- InGa2AsSb2 (Cm): PBEsol frequency of the lowest Γ-point optical mode (negative values denote imaginary frequencies) 43.65 1/cm
- Co3PtNi2 (I41/amd): PBEsol frequency of the lowest Γ-point optical mode (negative values denote imaginary frequencies) 90.13 1/cm
- PbCdSnS3 (P3m1): PBEsol frequency of the lowest Γ-point optical mode (negative values denote imaginary frequencies) 55.10 1/cm
- Y3Au2Zn3 (Cmcm): PBEsol frequency of the lowest Γ-point optical mode (negative values denote imaginary frequencies) 35.84 1/cm
- KPbF2Br (Cmcm): PET-MAD-S 1.6 (machine-learned potential) frequency of the lowest Γ-point optical mode (negative values denote imaginary frequencies) 48.70 1/cm
- Mn3Au4 (I4/mmm): PBEsol (remark: not the ground state) frequency of the lowest Γ-point optical mode (negative values denote imaginary frequencies) 63.13 1/cm
- NiSb2 (Pa-3): SevenNet-0 (machine-learned potential) frequency of the lowest Γ-point optical mode (negative values denote imaginary frequencies) 47.52 1/cm
- CuTiGe (I4/mmm): SevenNet-0 (machine-learned potential) frequency of the lowest Γ-point optical mode (negative values denote imaginary frequencies) 57.23 1/cm
- Au2AgAl (P4/mmm): PET-OMat-S (machine-learned potential) frequency of the lowest Γ-point optical mode (negative values denote imaginary frequencies) 55.54 1/cm
- MgVCo2 (P4/mmm): PBEsol frequency of the lowest Γ-point optical mode (negative values denote imaginary frequencies) 161.3 1/cm
- Fe5Ni6Cu (Cmmm): PBEsol frequency of the lowest Γ-point optical mode (negative values denote imaginary frequencies) 150.0 1/cm
- Ti3Ir (Immm): PBEsol frequency of the lowest Γ-point optical mode (negative values denote imaginary frequencies) 148.2 1/cm
- Y2Ni3 (Cmce): PET-OMat-S (machine-learned potential) frequency of the lowest Γ-point optical mode (negative values denote imaginary frequencies) 61.47 1/cm
- Au3Ag2Zn2 (C2/m): PBEsol frequency of the lowest Γ-point optical mode (negative values denote imaginary frequencies) 44.61 1/cm
- SrZrPI (R3m): PET-OMat-S (machine-learned potential) frequency of the lowest Γ-point optical mode (negative values denote imaginary frequencies) 68.76 1/cm
- Hg3Zn2Te5 (R3m): PBEsol frequency of the lowest Γ-point optical mode (negative values denote imaginary frequencies) 18.42 1/cm
- MgHf5Ir6 (Immm): PET-OMat-S (machine-learned potential) frequency of the lowest Γ-point optical mode (negative values denote imaginary frequencies) 47.78 1/cm
- HfZrSn (P-62m): PET-OMat-S (machine-learned potential) frequency of the lowest Γ-point optical mode (negative values denote imaginary frequencies) 55.34 1/cm
- Sc2AgGa2 (P4/mbm): PBEsol frequency of the lowest Γ-point optical mode (negative values denote imaginary frequencies) 62.55 1/cm
- Mn4FeNi5 (C2/m): PBEsol frequency of the lowest Γ-point optical mode (negative values denote imaginary frequencies) 89.23 1/cm
- InGa3TeSe3 (Cm): MACE-MPA-0+D3(BJ) (machine-learned potential) frequency of the lowest Γ-point optical mode (negative values denote imaginary frequencies) 45.85 1/cm
- Hf2Nb2Zn (I4/mmm): PBEsol frequency of the lowest Γ-point optical mode (negative values denote imaginary frequencies) 78.81 1/cm
- WMo2CrN4 (P-6m2): PET-OMat-S (machine-learned potential) frequency of the lowest Γ-point optical mode (negative values denote imaginary frequencies) 101.5 1/cm
- LiSr2RuO6 (I4/m): SevenNet-l3i5 (machine-learned potential) frequency of the lowest Γ-point optical mode (negative values denote imaginary frequencies) 39.88 1/cm